Relaxed structures from a DFT study of an uncharged 180° domain wall in an SnS-type monolayer of PbSnSe2 (Sn and Se above, Pb and Se below)

They can include metastable forms, forms that only their symmetry keeps from distorting, and reference structures, such as a clean host or a free molecule. Many lattices were held, and may come from another functional.

A free-standing sheet (6 Pb, 12 Se and 6 Sn atoms), relaxed in r2SCAN+rVV10:
24
Lattice="4.4032 0 0 0 25.7203 0 0 0 17" pbc="T T F"
Pb 2.426 2.145 7.086
Pb 2.457 6.43 7.089
Pb 2.426 10.715 7.086
Pb 2.37 15.005 7.086
Pb 2.339 19.29 7.089
Pb 2.37 23.575 7.086
Se 0.196 0 7.209
Se 0.221 4.287 7.221
Se 0.221 8.573 7.221
Se 0.196 12.86 7.209
Se 0.171 17.148 7.221
Se 0.171 21.433 7.221
Se 2.386 2.133 9.846
Se 2.386 10.727 9.846
Se 2.41 14.993 9.846
Se 2.41 23.587 9.846
Sn 0.196 0 9.904
Sn 0.38 4.283 9.916
Se 2.38 6.43 9.851
Sn 0.38 8.577 9.916
Sn 0.196 12.86 9.904
Sn 0.012 17.144 9.916
Se 2.415 19.29 9.851
Sn 0.012 21.437 9.916

A free-standing sheet (6 Pb, 12 Se and 6 Sn atoms), relaxed in r2SCAN+rVV10:
24
Lattice="4.4032 0 0 0 25.7203 0 0 0 17" pbc="T T F"
Pb 2.453 2.143 7.071
Pb 2.453 6.43 7.071
Pb 2.453 10.717 7.071
Pb 2.453 15.004 7.071
Pb 2.453 19.29 7.071
Pb 2.453 23.577 7.071
Se 0.115 0 7.231
Se 0.115 4.287 7.231
Se 0.115 8.573 7.231
Se 0.115 12.86 7.231
Se 0.115 17.147 7.231
Se 0.115 21.434 7.231
Se 2.258 2.143 9.834
Se 2.258 6.43 9.834
Se 2.258 10.717 9.834
Se 2.258 15.004 9.834
Se 2.258 19.29 9.834
Se 2.258 23.577 9.834
Sn 0.361 0 9.929
Sn 0.361 4.287 9.929
Sn 0.361 8.573 9.929
Sn 0.361 12.86 9.929
Sn 0.361 17.147 9.929
Sn 0.361 21.434 9.929

A free-standing sheet (6 Pb, 12 Se and 6 Sn atoms), relaxed in r2SCAN+rVV10:
24
Lattice="4.4032 0 0 0 25.7203 0 0 0 17" pbc="T T F"
Pb 2.398 2.143 7.086
Pb 2.449 6.431 7.087
Pb 2.449 10.716 7.087
Pb 2.398 15.004 7.086
Pb 2.347 19.291 7.087
Pb 2.347 23.576 7.087
Se 0.181 0 7.214
Se 0.211 4.287 7.214
Se 0.224 8.573 7.224
Se 0.211 12.86 7.214
Se 0.181 17.147 7.214
Se 0.169 21.434 7.224
Se 2.398 2.143 9.845
Se 2.379 6.422 9.849
Se 2.379 10.725 9.849
Se 2.398 15.004 9.845
Se 2.416 19.282 9.849
Se 2.416 23.585 9.849
Sn 0.086 0.003 9.909
Sn 0.306 4.283 9.909
Sn 0.399 8.573 9.919
Sn 0.306 12.864 9.909
Sn 0.086 17.143 9.909
Sn 4.396 21.434 9.919

A free-standing sheet (10 Pb, 20 Se and 10 Sn atoms), relaxed in r2SCAN+rVV10:
40
Lattice="4.4032 0 0 0 42.8672 0 0 0 17" pbc="T T F"
Pb 2.446 2.145 7.078
Pb 2.519 6.431 7.085
Pb 2.544 10.717 7.088
Pb 2.519 15.003 7.085
Pb 2.446 19.288 7.078
Pb 2.35 23.579 7.078
Pb 2.276 27.864 7.085
Pb 2.251 32.15 7.088
Pb 2.276 36.436 7.085
Pb 2.35 40.722 7.078
Se 0.196 0 7.198
Se 0.228 4.287 7.217
Se 0.24 8.573 7.235
Se 0.24 12.86 7.235
Se 0.228 17.147 7.217
Se 0.196 21.434 7.198
Se 0.165 25.721 7.217
Se 0.152 30.007 7.235
Se 0.152 34.294 7.235
Se 0.165 38.58 7.217
Se 2.385 2.127 9.837
Se 2.384 6.417 9.847
Se 2.384 15.017 9.847
Se 2.385 19.306 9.837
Se 2.41 23.561 9.837
Se 2.412 27.851 9.847
Se 2.412 36.45 9.847
Se 2.41 40.74 9.837
Sn 0.196 0 9.896
Sn 0.411 4.278 9.914
Sn 0.472 8.57 9.932
Se 2.387 10.717 9.851
Sn 0.472 12.863 9.932
Sn 0.411 17.155 9.914
Sn 0.196 21.434 9.896
Sn 4.385 25.712 9.914
Sn 4.324 30.004 9.932
Se 2.409 32.15 9.851
Sn 4.324 34.297 9.932
Sn 4.385 38.589 9.914

A free-standing sheet (10 Pb, 20 Se and 10 Sn atoms), relaxed in r2SCAN+rVV10:
40
Lattice="4.4032 0 0 0 42.8672 0 0 0 17" pbc="T T F"
Pb 2.453 2.143 7.072
Pb 2.453 6.43 7.072
Pb 2.453 10.717 7.072
Pb 2.453 15.004 7.072
Pb 2.453 19.29 7.072
Pb 2.453 23.577 7.072
Pb 2.453 27.864 7.072
Pb 2.453 32.15 7.072
Pb 2.453 36.437 7.072
Pb 2.453 40.724 7.072
Se 0.115 0 7.23
Se 0.115 4.287 7.23
Se 0.115 8.573 7.23
Se 0.115 12.86 7.23
Se 0.115 17.147 7.23
Se 0.115 21.434 7.23
Se 0.115 25.72 7.23
Se 0.115 30.007 7.23
Se 0.115 34.294 7.23
Se 0.115 38.58 7.23
Se 2.259 2.143 9.834
Se 2.259 6.43 9.834
Se 2.259 10.717 9.834
Se 2.259 15.004 9.834
Se 2.259 19.29 9.834
Se 2.259 23.577 9.834
Se 2.259 27.864 9.834
Se 2.259 32.15 9.834
Se 2.259 36.437 9.834
Se 2.259 40.724 9.834
Sn 0.361 0 9.929
Sn 0.361 4.287 9.929
Sn 0.361 8.573 9.929
Sn 0.361 12.86 9.929
Sn 0.361 17.147 9.929
Sn 0.361 21.434 9.929
Sn 0.361 25.72 9.929
Sn 0.361 30.007 9.929
Sn 0.361 34.294 9.929
Sn 0.361 38.58 9.929

A free-standing sheet (10 Pb, 20 Se and 10 Sn atoms), relaxed in r2SCAN+rVV10:
40
Lattice="4.4032 0 0 0 42.8672 0 0 0 17" pbc="T T F"
Pb 2.398 2.143 7.078
Pb 2.487 6.431 7.081
Pb 2.539 10.717 7.086
Pb 2.539 15.003 7.086
Pb 2.487 19.289 7.081
Pb 2.398 23.577 7.078
Pb 2.308 27.865 7.081
Pb 2.257 32.151 7.086
Pb 2.257 36.437 7.086
Pb 2.308 40.723 7.081
Se 0.178 0 7.205
Se 0.214 4.287 7.205
Se 0.235 8.573 7.228
Se 0.241 12.86 7.236
Se 0.235 17.147 7.228
Se 0.214 21.434 7.205
Se 0.178 25.72 7.205
Se 0.157 30.007 7.228
Se 0.151 34.294 7.236
Se 0.157 38.581 7.228
Se 2.398 2.143 9.836
Se 2.381 6.412 9.842
Se 2.386 10.711 9.849
Se 2.386 15.01 9.849
Se 2.381 19.309 9.842
Se 2.398 23.577 9.836
Se 2.415 27.845 9.842
Se 2.41 32.144 9.849
Se 2.41 36.443 9.849
Se 2.415 40.742 9.842
Sn 0.069 0.006 9.903
Sn 0.323 4.281 9.903
Sn 0.455 8.567 9.925
Sn 0.477 12.86 9.934
Sn 0.455 17.153 9.925
Sn 0.323 21.44 9.903
Sn 0.069 25.714 9.903
Sn 4.34 30.001 9.925
Sn 4.319 34.294 9.934
Sn 4.34 38.587 9.925

A free-standing sheet (1 Pb, 2 Se and 1 Sn atoms), relaxed in PBEsol with the lattice free:
4
Lattice="4.2901 0 0 0 4.2819 0 0 0 17" pbc="T T F"
Se 0.17 0 7.14
Pb 2.343 2.141 7.119
Sn 0.246 0 9.849
Se 2.296 2.141 9.892

A free-standing sheet (1 Pb, 2 Se and 1 Sn atoms), relaxed in PBEsol:
4
Lattice="4.2901 0 0 0 4.2819 0 0 0 17" pbc="T T F"
Se 0.177 0.01 7.134
Pb 2.341 2.138 7.116
Sn 0.229 4.256 9.843
Se 2.308 2.16 9.888

A free-standing sheet (6 Pb, 12 Se and 6 Sn atoms), relaxed in PBEsol:
24
Lattice="4.2901 0 0 0 25.6913 0 0 0 17" pbc="T T F"
Se 0.17 0 7.135
Pb 2.343 2.141 7.114
Se 0.17 4.282 7.135
Pb 2.343 6.423 7.114
Se 0.17 8.564 7.135
Pb 2.343 10.705 7.114
Se 0.17 12.846 7.135
Pb 2.343 14.987 7.114
Se 0.17 17.128 7.135
Pb 2.343 19.268 7.114
Se 0.17 21.409 7.135
Pb 2.343 23.55 7.114
Sn 0.246 0 9.843
Sn 0.246 4.282 9.843
Sn 0.246 8.564 9.843
Sn 0.246 12.846 9.843
Sn 0.246 17.128 9.843
Sn 0.246 21.409 9.843
Se 2.296 2.141 9.886
Se 2.296 6.423 9.886
Se 2.296 10.705 9.886
Se 2.296 14.987 9.886
Se 2.296 19.268 9.886
Se 2.296 23.55 9.886

A free-standing sheet (6 Pb, 12 Se and 6 Sn atoms), relaxed in PBEsol:
24
Lattice="4.2901 0 0 0 25.6913 0 0 0 17" pbc="T T F"
Se 0.192 0 7.133
Pb 2.336 2.141 7.116
Se 0.19 4.282 7.133
Pb 2.334 6.423 7.116
Se 0.19 8.564 7.132
Pb 2.334 10.705 7.116
Se 0.19 12.846 7.133
Pb 2.336 14.987 7.116
Se 0.192 17.127 7.133
Pb 2.338 19.268 7.116
Se 0.193 21.409 7.132
Pb 2.338 23.55 7.116
Sn 0.193 0 9.841
Sn 0.189 4.282 9.841
Sn 0.191 8.564 9.841
Sn 0.189 12.846 9.841
Sn 0.193 17.128 9.841
Sn 0.192 21.409 9.841
Se 2.336 2.141 9.888
Se 2.334 6.423 9.888
Se 2.334 10.705 9.888
Se 2.336 14.987 9.888
Se 2.339 19.269 9.888
Se 2.339 23.55 9.888

A free-standing sheet (10 Pb, 20 Se and 10 Sn atoms), relaxed in PBEsol:
40
Lattice="4.2901 0 0 0 42.8188 0 0 0 17" pbc="T T F"
Se 0.17 0 7.132
Pb 2.343 2.141 7.116
Se 0.17 4.282 7.132
Pb 2.343 6.423 7.116
Se 0.17 8.564 7.132
Pb 2.343 10.705 7.116
Se 0.17 12.846 7.132
Pb 2.343 14.987 7.116
Se 0.17 17.128 7.132
Pb 2.343 19.268 7.116
Se 0.17 21.409 7.132
Pb 2.343 23.55 7.116
Se 0.17 25.691 7.132
Pb 2.343 27.832 7.116
Se 0.17 29.973 7.132
Pb 2.343 32.114 7.116
Se 0.17 34.255 7.132
Pb 2.343 36.396 7.116
Se 0.17 38.537 7.132
Pb 2.343 40.678 7.116
Sn 0.245 0 9.842
Sn 0.245 4.282 9.842
Sn 0.245 8.564 9.842
Sn 0.245 12.846 9.842
Sn 0.245 17.128 9.842
Sn 0.245 21.409 9.842
Sn 0.245 25.691 9.842
Sn 0.245 29.973 9.842
Sn 0.245 34.255 9.842
Sn 0.245 38.537 9.842
Se 2.296 2.141 9.889
Se 2.296 6.423 9.889
Se 2.296 10.705 9.889
Se 2.296 14.987 9.889
Se 2.296 19.268 9.889
Se 2.296 23.55 9.889
Se 2.296 27.832 9.889
Se 2.296 32.114 9.889
Se 2.296 36.396 9.889
Se 2.296 40.678 9.889

A free-standing sheet (10 Pb, 20 Se and 10 Sn atoms), relaxed in PBEsol:
40
Lattice="4.2901 0 0 0 42.8188 0 0 0 17" pbc="T T F"
Se 0.191 0 7.131
Pb 2.336 2.141 7.118
Se 0.192 4.282 7.131
Pb 2.338 6.423 7.118
Se 0.192 8.564 7.13
Pb 2.337 10.705 7.117
Se 0.192 12.846 7.13
Pb 2.337 14.987 7.117
Se 0.192 17.128 7.13
Pb 2.338 19.269 7.118
Se 0.192 21.409 7.131
Pb 2.336 23.55 7.118
Se 0.191 25.691 7.131
Pb 2.335 27.832 7.118
Se 0.19 29.973 7.13
Pb 2.336 32.114 7.117
Se 0.19 34.255 7.13
Pb 2.336 36.396 7.117
Se 0.19 38.537 7.13
Pb 2.335 40.678 7.118
Sn 0.19 0 9.841
Sn 0.192 4.282 9.841
Sn 0.19 8.564 9.84
Sn 0.195 12.846 9.84
Sn 0.19 17.127 9.84
Sn 0.192 21.409 9.841
Sn 0.19 25.691 9.841
Sn 0.192 29.973 9.84
Sn 0.187 34.255 9.84
Sn 0.192 38.537 9.84
Se 2.336 2.141 9.89
Se 2.337 6.423 9.89
Se 2.337 10.705 9.889
Se 2.337 14.986 9.889
Se 2.337 19.268 9.89
Se 2.336 23.55 9.89
Se 2.335 27.832 9.89
Se 2.335 32.114 9.889
Se 2.335 36.396 9.889
Se 2.335 40.678 9.89

A free-standing sheet (1 Pb, 2 Se and 1 Sn atoms), relaxed in LDA:
4
Lattice="4.2441 0 0 0 4.243 0 0 0 17" pbc="T T F"
Pb 2.311 2.121 7.121
Se 0.189 0 7.163
Sn 0.189 0 9.855
Se 2.311 2.121 9.879
